Simulation summary

Q: What does PET-MAD-S 1.6 (machine-learned potential) give for Cr3B4 [Immm] (-1.6% axial strain in the [001] direction)?
A: The strain energy is 3.440 meV atom⁻¹ and the uniaxial stress σ (positive in tension) is -8.890 GPa.

Q: What does SOGGA give for Cd2Hg3S5 [R3m] ([1-100] axis strained by +2.4%, remaining dimensions unchanged)?
A: The strain energy is 3.663 meV atom⁻¹ and the uniaxial stress σ (positive in tension) is 2.124 GPa.

Task: estimate the MACE-MPA-0 (machine-learned potential) result for MnGe [P213] ([001] axis strained by +3%, remaining dimensions unchanged).
Answer: strain energy 7.955 meV atom⁻¹ and uniaxial stress σ (positive in tension) 6.036 GPa

Q: What does DFT (PBEsol) give for Sn6GeSi3 [R3m] ((0001) in-plane biaxial strain of +1.5%)?
A: The strain energy is 3.658 meV atom⁻¹ and the average of the two in-plane principal stresses (tension taken as positive) is 1.467 GPa.

Q: What does DFT (PBEsol) give for scheelite SrWO4 [I41/a] ((110) in-plane biaxial strain of -2.4%)?
A: The strain energy is 7.454 meV atom⁻¹ and the average of the two in-plane principal stresses (tension taken as positive) is -2.688 GPa.

Task: estimate the r2SCAN meta-GGA result for Si [Pm-3m] ((001) in-plane biaxial strain of +0.75%) (remark: doubtful: the k-mesh, or the interpolation on it, may be too coarse).
Answer: strain energy 1.714 meV atom⁻¹ and average of the two in-plane principal stresses (tension taken as positive) 2.060 GPa

Task: estimate the PET-MAD-S 1.6 (machine-learned potential) result for Pb3Te2Br2 [C2/m] ((001) in-plane biaxial strain of +1.5%).
Answer: strain energy 2.320 meV atom⁻¹ and average of the two in-plane principal stresses (tension taken as positive) 0.631 GPa

Task: estimate the MACE-MPA-0+D3(BJ) (machine-learned potential) result for wurtzstannite Cu2ZnGeS4 ([010] axis strained by +1.6%, remaining dimensions unchanged).
Answer: strain energy 1.742 meV atom⁻¹ and uniaxial stress σ (positive in tension) 1.885 GPa

Q: What does SevenNet-l3i5 (machine-learned potential) give for A15 Nb3Au ((001) in-plane biaxial strain of -3.6%)?
A: The strain energy is 44.34 meV atom⁻¹ and the average of the two in-plane principal stresses (tension taken as positive) is -11.44 GPa.

Q: What does r2SCAN+D3(BJ)+SOC give for Na5NpO6 [C2/m] ((100) in-plane biaxial strain of +0.75%)?
A: The strain energy is 0.591 meV atom⁻¹ and the average of the two in-plane principal stresses (tension taken as positive) is 0.996 GPa.

Q: What does DFT (PBEsol) give for TlSe-type InGaTe2 [I4/mcm] (+1% axial strain in the [100] direction)?
A: The strain energy is 0.293 meV atom⁻¹ and the uniaxial stress σ (positive in tension) is 0.364 GPa.

Task: estimate the r2SCAN meta-GGA result for PbCdSnTe3 [P3m1] ((0001) in-plane biaxial strain of +2.4%).
Answer: strain energy 7.198 meV atom⁻¹ and average of the two in-plane principal stresses (tension taken as positive) 1.506 GPa

Q: What does rMS-RPBEl give for GeSi3C3Sn [P3m1] ([0001] axis strained by -3%, remaining dimensions unchanged) (remark: doubtful)?
A: The strain energy is 13.99 meV atom⁻¹.

Task: estimate the GAM result for SC16 GaAs [Pa-3] (+0.8% biaxial strain in the (001) plane).
Answer: strain energy 0.672 meV atom⁻¹ and average of the two in-plane principal stresses (tension taken as positive) 0.836 GPa

Q: What does PET-OMat-S (machine-learned potential) give for Sr2MnO3 [C2/c] (+2% biaxial strain in the (001) plane, other dimensions held) (remark: not the ground state)?
A: The strain energy is 6.524 meV atom⁻¹ and the average of the two in-plane principal stresses (tension taken as positive) is 3.040 GPa.

Q: What does PET-OMat-S (machine-learned potential) give for FeSbO4 [I41md] (+1.2% biaxial strain in the (001) plane)?
A: The strain energy is 2.789 meV atom⁻¹ and the average of the two in-plane principal stresses (tension taken as positive) is 3.175 GPa.

Task: estimate the PET-OMat-S (machine-learned potential) result for Hf2PtNiSi4 [Pm] ((001) in-plane biaxial strain of +0.75%).
Answer: strain energy 1.235 meV atom⁻¹ and average of the two in-plane principal stresses (tension taken as positive) 1.685 GPa

Task: estimate the PET-OMat-S (machine-learned potential) result for Sc4Pd2AgIn [R-3m] ((11-20) in-plane biaxial strain of -1%).
Answer: strain energy 1.593 meV atom⁻¹ and average of the two in-plane principal stresses (tension taken as positive) -1.314 GPa

Q: What does PET-OMAD-S (machine-learned potential) give for Zr5NbC5 [C2/m] ([001] axis strained by +1.5%, remaining dimensions unchanged)?
A: The strain energy is 3.059 meV atom⁻¹ and the uniaxial stress σ (positive in tension) is 4.807 GPa.

Q: What does vdW-DF-C09 give for LaFCl2 [P63/mmc] ((0001) in-plane biaxial strain of -0.8%)?
A: The strain energy is 1.679 meV atom⁻¹ and the average of the two in-plane principal stresses (tension taken as positive) is -1.468 GPa.

Q: What does r2SCAN meta-GGA give for Ag3LaGa2O6 [C2/m] (-2% axial strain in the [100] direction)?
A: The strain energy is 2.615 meV atom⁻¹ and the uniaxial stress σ (positive in tension) is -2.988 GPa.

Task: estimate the rev-vdW-DF2 result for BiN2F5 [Immm] ((100) in-plane biaxial strain of +1.5%).
Answer: strain energy -0.723 meV atom⁻¹ and average of the two in-plane principal stresses (tension taken as positive) 0.232 GPa

Task: estimate the MACE-MPA-0 (machine-learned potential) result for Sc2MnNi3 [Cmmm] ([001] axis strained by +1.6%, remaining dimensions unchanged).
Answer: strain energy 2.101 meV atom⁻¹ and uniaxial stress σ (positive in tension) 2.860 GPa

Task: estimate the PET-OMat-S (machine-learned potential) result for Ta3B4 [Immm] (strained +1.5% in shear between [100] and [001]).
Answer: strain energy 1.477 meV atom⁻¹ and shear stress σ_s 3.055 GPa

Q: What does SevenNet-l3i5 (machine-learned potential) give for Ti2TaSn [P42/mmc] ((001) in-plane biaxial strain of +1%)?
A: The strain energy is 2.573 meV atom⁻¹ and the average of the two in-plane principal stresses (tension taken as positive) is 2.240 GPa.

Q: What does rVV10 give for C4H20Cl6Ir2O6 [P-1] (-3% axial strain in the [100] direction)?
A: The strain energy is 0.868 meV atom⁻¹ and the uniaxial stress σ (positive in tension) is -0.824 GPa.

Q: What does CHGNet 0.3.0+D3(BJ) (machine-learned potential) give for LuI3 [P63/m] (strained +5.4% in shear between [0001] and [11-20])?
A: The strain energy is 1.301 meV atom⁻¹ and the shear stress σ_s is 0.158 GPa.

Task: estimate the MACE-MPA-0 (machine-learned potential) result for Ta3Ru4Cu [Pmmm] (+1% axial strain in the [001] direction).
Answer: strain energy 1.139 meV atom⁻¹ and uniaxial stress σ (positive in tension) 2.410 GPa

Q: What does DFT (PBEsol) give for Ag3HfF7 [Cm] (-1.2% axial strain in the [100] direction)?
A: The strain energy is 0.248 meV atom⁻¹ and the uniaxial stress σ (positive in tension) is -0.507 GPa.

Q: What does r2SCAN meta-GGA give for Cu2ZnSiSe4 [Pmn21] (+1% biaxial strain in the (010) plane)?
A: The strain energy is 1.612 meV atom⁻¹ and the average of the two in-plane principal stresses (tension taken as positive) is 1.254 GPa.

Task: estimate the r2SCAN+rVV10 result for Mo4Te5S3 [Cm] (strained +1.5% in shear between [001] and [010]).
Answer: strain energy 0.962 meV atom⁻¹ and shear stress σ_s 0.898 GPa

Task: estimate the SOGGA result for Rb2Ag2HfTe4 [C2/m] (+2% (001) biaxial strain, out-of-plane dimension fixed).
Answer: strain energy 5.540 meV atom⁻¹ and average of the two in-plane principal stresses (tension taken as positive) 1.429 GPa